Crystal & Symmetry & Case & Method & Remark & Result \\
\hline
lanthanum palladium oxide La2Pd2O5 & P42/m & Pd_La defect, optimal growth conditions for forming the defect & r2SCAN with HSE06 band edges & further charges may be stable & formation energy in the 0 charge state with the Fermi level at the valence band maximum 1.33 eV; formation energy in the -1 charge state with the Fermi level at the valence band maximum 2.08 eV; formation energy in the -2 charge state with the Fermi level at the valence band maximum 5.66 eV; formation energy in the -3 charge state with the Fermi level at the valence band maximum 8.53 eV \\
Zr5Al4 intermetallic & P63/mcm & neutral Va_Al defect, 2b site (0, 0, 0), under Al-rich conditions & r2SCAN meta-GGA & - & unrelaxed E_form 1.59 eV; ΔM_tot 0.0 Bohr magnetons \\